First-principles data

| Formula | Symmetry | Case | Functional | Remark | Result | measured |
|---|---|---|---|---|---|---|
| bromargyrite (AgBr) | - | Mg_Ag, substitution level 1/16 | PBEsol | - | ΔE_sub -1.6 eV | - |
| C54 TiGe2 | Fddd | (010) surface, 8.7 Å film | PBE | - | electron work function 4.4 eV | - |
| 4H-ZnS | P63mc | neutral Zn interstitial, 32-atom cell, Zn-rich | PBEsol | - | E_form 3.1 eV | - |
| C6GeSi4Sn | Cm | - | SCAN | doubtful: it includes the strain energy of another functional's geometry | ΔEf 0.1 eV atom⁻¹ | - |
| Cu4NH | P-42m | neutral N vacancy, under +1.2% of biaxial strain in the (001) plane, 24-atom cell, from the pure elements | vdW-DF2 | doubtful: it relaxed to a cell whose proportions differ from the given one's by over 8% | E_form -0.8 eV | - |
| ILuPTl | R3m | atomically thin sheet, 3L | rev-vdW-DF2 | - | mean nearest-neighbour (NN) spacing 2.862 Å; out-of-plane distance between the outermost atoms 22.37 Å; avg. interlayer spacing 8.587 Å | - |
| Al2AsGa2Sb3 | Pm | neutral Ga_Sb (site 1 of 3), 32-atom cell, chemical potentials of the pure elements | LDA | doubtful | E_form 1.6 eV | - |
| HfO2 (1 0 0) | P42/nmc | slab thickness = 8.8 Å | PBE+rVV10L | - | computed smallest valence-to-conduction band gap at the same k-point 3.202 eV | bulk HfO2 (phase not stated): smallest direct gap = 5.9 eV |
| AsGaInSb (11-20) | R3m | slab thickness = 8.6 Å | r²SCAN | - | EA 3.9 eV | - |
| ordered Rb0.5K0.5Br | P4/mmm | - | PBE | - | elastic stiffness constant C44 3.05 GPa; Poisson's ratio (Voigt–Reuss–Hill average) 0.306; polycrystalline longitudinal elastic wave velocity vl 2.635 km s⁻¹; transverse wave speed cT in a polycrystalline solid 1.392 km s⁻¹; Debye temperature derived from elastic moduli 141.7 K | - |
| ordered Hf0.5Zr0.5O2 (0 1 0) | Pmmn | slab thickness = 7.2 Å | PBE | - | surface energy γ 0.9 J m⁻² | - |
| Mg2O6SiSn | R3 | Sb_Si, substitution level 1/4 | r²SCAN | - | cell parameter a 5.112 Å; lattice constant c 13.83 Å; mean dopant–neighbour distance over the 6 closest atoms 2.103 Å; ΔV_atom/V_atom 4.876 % | - |
| wurtzite AlP (10-10) | - | slab thickness = 6.7 Å | PBEsol | - | ionization energy 5.7 eV | - |
| rutile (O2Ti) | - | (1 0 0)-oriented surface, slab thickness = 4.6 Å | PBEsol | - | computed energy band gap 3.3 eV | bulk O2Ti (rutile, P42/mnm): band gap = 3.0 eV (bulk) |
| NiPdSi | P31m | Fe_Ni, substitution level 1/9 | r²SCAN | - | density of electronic states g(E) within roughly 0.4 eV on either side of the Fermi level 0.295 states/eV per atom; spin polarisation near the Fermi level -16.57 %; total spin magnetic moment of the cell 2.11 μ_B; maximum local spin moment 1.960 μ_B | - |
| ordered ZnS0.8Te0.2 (1 0 0) | I-4m2 | slab thickness = 4.0 Å | PBE | - | mean nearest-neighbour (NN) spacing 2.300 Å; film thickness t from the outermost nuclear positions 3.623 Å; minimum interatomic distance 2.261 Å | - |
| BaSrRh4Ge4 | C2/m | (010) surface, 4.2 Å film | PBEsol | - | surface energy γ 1.4 J m⁻² | - |
| W2Se3Te | P-1 | neutral Se vacancy (site 3 of 3), 24-atom cell, from the pure elements | rev-vdW-DF2 | - | E_form 3.3 eV | - |
| NaCl-type LaSe | - | - | PBE | - | ΔEf -2.0 eV atom⁻¹ | formation enthalpy = -398.5 kJ/mol (298.15 K, derived from measured atomisation enthalpy, Knudsen effusion mass spectrometry) |
| rutile-type IrO2 (1 0 0) | - | slab thickness = 6.8 Å | r2SCAN+rVV10 | - | density of electronic states g(E) within roughly 0.2 eV on either side of the Fermi level 0.712 states/eV per atom | - |
| Li2ZnGe | F-43m | (110) surface, 6.5 Å film | PBE | doubtful: it includes the strain energy of another functional's geometry | surface energy γ 0.7 J m⁻² | - |
| Sc3In2Ga3BAl3N12 | P3 | - | PET-OMat-S (machine-learned potential) | - | ΔEf -0.9 eV atom⁻¹ | - |
| Al2Co (11-20) | P-3m1 | slab thickness = 5.5 Å | PBEsol | - | surface energy γ 1.8 J m⁻² | - |
| NiAu | C2/m | (001) surface, 4.3 Å film | PBEsol | - | density of electronic states g(E) within roughly 0.2 eV on either side of the Fermi level 1.514 states/eV per atom; spin polarisation near the Fermi level -72.15 %; maximum local spin moment 0.586 μ_B | - |